[r2SCAN+rVV10//rev-vdW-DF2] reaction Ru(C6H6)(tmm)* → Ru(cyclo[CCHCHCHCHCH])(tmm)* + H* on Ru(0001) precovered with 7.5 NH per nm², 1.59 nm² cell, tmm: trimethylenemethane (remark: the same calculation in rev-vdW-DF2 missed its lab check on clean surfaces' barriers; the layer has a lower arrangement that the search missed; the barrier may be too high, as the path starts above the reactants' lowest state; any barrier to entering the layer is left out): E_a,app (from the gas-phase reactant) = -0.62 eV
[DFT-PBEsol] Ni/Ti(0001) (single adatom, 1.5% biaxial tensile strain): shortest interatomic distance to Ti at the top of the lowest hopping barrier = 2.36 angstrom, height h at the TS of the most favorable hop, above the top atom of the clean surface = 1.65 angstrom, absolute value of the Hirshfeld-projected spin moment on the adatom, easiest-hop TS = 0.00 μB
[HSE06 on r2SCAN geometries] am-In₂O₃, O atom (bonded to 4 In at 2.14 to 2.33 Å), defect-free, quenched sample 5 (remark: such values missed their lab check; a learned potential made the glass): C_Q(¹⁷O) = -1.95 MHz
[BEEF-vdW on rev-vdW-DF2 geometries] pristine (110) facet of Ta, ordered monolayer of the phosphonic acid C6H6F9O3P (R-PO(OH)2 → RPO3H* + ½ H2, R = 1H,1H,2H,2H-perfluorohexyl), 3.26 molecules per nm², 1 per cell (remark: this kind of calculation missed its lab check; such changes were mostly too negative): coating-induced work function change = -2.16 eV